According to r2SCAN, substitutional Ag on the Hg site (Ag_Hg) (next to 1 Cl and 1 P) in Hg₂PCl₂ (space group No. 12) (1 in every 12 substituted) has a substitution energy E_sub of 0.92 eV.

At the PBEsol level, ZrCo₆Si₆ (space group No. 191) shows an elastic stiffness constant C33 of 516.9 GPa, an elastic stiffness constant C44 of 127.2 GPa, a Poisson's ratio (Hill) of 0.238, a longitudinal acoustic velocity (polycrystalline average) of 7.799 km/s, a S-wave velocity of the polycrystalline material of 4.571 km/s and a Debye characteristic temperature from elastic data of 664.5 K.

According to PBEsol, CuCrO₄ (copper(II) chromate) (space group No. 63) has a DOS within ~0.4 eV of E_F of 0.431 states/eV per atom, a spin polarization near the Fermi level of -46.12 % and a largest local spin magnetic moment μ_spin of 0.557 μ_B.

At the PBEsol level, substitutional K on the Cs site (K_Cs) (8-fold site) in Cs₃MnH₅ (space group No. 140) (1 in every 12 substituted) shows a total magnetic moment per cell of 20 μ_B and a largest local spin magnetic moment μ_spin of 3.463 μ_B.

At the optPBE-vdW level, a neutral Al vacancy in In5Al (space group Cmmm) (36-atom cell) shows a DOS within ~0.4 eV of E_F of 0.474 states/eV per atom.

At the LDA level, Cd₃S₂Te(0 1 0) (space group No. 43) (6.4-Å-thick slab) shows a valence band maximum below the vacuum level of 5.85 eV.

At the r2SCAN level, a neutral vacant Se site (Va_Se) in NpOSe (space group No. 129) (24-atom simulation cell) shows a total magnetic moment per cell of 26 μ_B and a largest local spin magnetic moment μ_spin of 3.006 μ_B.

According to HSE06, a neutral B vacancy in Mn2Rh6B (space group Fm-3m) (36-atom cell) has a DOS within ~0.4 eV of E_F of 0.530 states/eV per atom, a spin polarization near the Fermi level of -5.42 % and a largest local spin magnetic moment μ_spin of 4.418 μ_B.

According to PBEsol, substitutional F on the O site (F_O) (site 5 of 5) in Co₂B₂O₅ (cobalt pyroborate) (space group No. 2) (1 in every 20 substituted) has a total magnetic moment per cell of 23 μ_B and a largest local spin magnetic moment μ_spin of 2.491 μ_B.

At the PBEsol level, substitutional Bi on the Si site (Bi_Si) (site 8 of 8) in Si₄CGe₃ (space group No. 25) (6.25% Bi-doped) shows a DOS within ~0.4 eV of E_F of 0.128 states/eV per atom.

At the r2SCAN level, SrPdSi (space group No. 198) shows a DOS within ~0.4 eV of E_F of 0.278 states/eV per atom.

At the r2SCAN level, Sr₃PbTe₄(1 1 0) (space group No. 123) (9.8-Å-thick slab) shows a calculated electronic band gap of 1.68 eV.